Computed values

crystal; space group; theory; remark; result
NaCu3Zn2Ru2O12; Pn-3; r2SCAN+U; -; "largest atomic moment 1.31 μB; magnetisation 0.00 T; lead of parallel spins over the best other order -58 meV per magnetic atom"
Nb2ZrO5; No. 148; r2SCAN; the magnetic order is undecided; largest atomic moment 0.09 μB